First-principles data

SevenNet-0 (machine-learned potential) gives AlZn2Ti3 (space group #123) (remark: without LO-TO splitting) a top zone-centre optical mode of 310 cm-1.
r2SCAN gives Ga2NAs (space group #156) (+0.5% equibiaxial strain in (11-20)) a calculated electronic band gap of 0.00 eV.
LDA predicts that Sc2PN (space group #166) has an in-plane ρ_0 × λ (⊥ c) of 17.65 10⁻¹⁶ Ω m² and a c-axis resistivity scaling figure of merit (ρ_0λ) of 38.98 10⁻¹⁶ Ω m².
r2SCAN gives AgSr4 (space group #221) (remark: without LO-TO splitting) a top zone-centre optical mode of 138 cm-1.
HSE06 predicts that W2SO5 (space group #99) (+1.5% equibiaxial strain in (110)) has a calculated smallest valence-to-conduction band gap at the same k-point of 1.842 eV, a strain energy E_s of 4.624 meV per atom and a half-trace of the in-plane stress tensor (compression negative) of 2.505 GPa.
r2SCAN gives ordered Mg0.25Cd0.75O (space group #215) (+1.5% strain along [110], no Poisson relaxation) a min. optical phonon freq. at Γ (imag. as negative) of 81.37 cm-1.
HSE06+D3(BJ) predicts that Mo2S2SeTe (space group #8) (+2% equibiaxial strain in (100)) (remark: without LO-TO splitting) has a top zone-centre optical mode of 451 cm-1.
mBEEF gives ordered Sn0.25Si0.75 (space group #44) (uniaxial strain ε = +0.8% along [001]) an average volume per atom of 23.3 Å³ per atom.
r2SCAN predicts that Ag2SbAlSe4 (space group #82) (remark: without LO-TO splitting) has a top zone-centre optical mode of 331 cm-1.
r2SCAN gives TiTaCd2 (space group P4/mmm) an average volume per atom of 18.6 Å³ per atom.
r²SCAN+rVV10 predicts that PtHfSSe3 (space group #156) (at p = 1.5 GPa) has an average volume per atom of 22.0 Å³ per atom.
When Mg2GeO4 (olivine, Pnma) at ambient pressure is measured, the density is 4.029 g/cm³ (single crystal, 298 K). r2SCAN gives Mg2GeO4 (space group #74) (at p = 16 GPa) a lattice parameter a of 5.673 Å, a unit cell dimension b of 11.48 Å, a unit-cell edge length c of 8.107 Å, a crystal density of 4.662 g/cc, an average nearest-neighbor distance of 1.825 Å and a shortest O–neighbor distance in the first coordination shell of 1.728 Å.
r2SCAN gives AlZnY2 (space group #123) a calculated electronic band gap of 0.00 eV.
r2SCAN gives AlZn3Pd3Ba3Si2 (space group #8) (remark: without LO-TO splitting) a top zone-centre optical mode of 325 cm-1.
r2SCAN gives Au4SrBaO4 (space group #119) an E_f of -1.25 eV atom⁻¹.
SCAN gives AlIn2P2As (space group #119) (remark: doubtful: it includes the strain energy of another functional's geometry) an E_f of -0.44 eV atom⁻¹.